Simulation summary

## luzonite-type InGa₃P₄ (P4̄3m, #215)
DFT-LDA results
remark: doubtful: it includes the strain energy of another functional's geometry
energy of mixing from InP and GaP in the F-43m structure: 21.22 meV/atom